Calculated properties

[r2SCAN] AsCa2CuGe2 [P3m1]: bulk modulus B0 = 61 GPa
[r2SCAN] B20Ga3Ti13 [Pmmm]: bulk modulus B0 = 220 GPa
[r2SCAN] F12H2LiNaTi2 [P1]: bulk modulus B0 = 15 GPa
[r2SCAN] Fe2MgNiSc4 [R3m]: bulk modulus B0 = 70 GPa
[r2SCAN] B2NTi4 [P21/m]: bulk modulus B0 = 191 GPa
[r2SCAN] BeSiN2 [Pmc21]: bulk modulus B0 = 242 GPa
[r2SCAN] Sr3Y2Ge3O12 [Ia-3d]: bulk modulus B0 = 113 GPa
[r2SCAN] CGaV2 MAX phase: bulk modulus B0 = 189 GPa
[PBEsol] Co2Pd14S7 [Fmm2]: bulk modulus B0 = 156 GPa
[r2SCAN+U] Cu2La2O5 [Cc]: bulk modulus B0 = 140 GPa
[r2SCAN+U+rVV10] iron(III) arsenate [C2221]: bulk modulus B0 = 14 GPa
[LDA] VPt3 [Pm-3m]: bulk modulus B0 = 294 GPa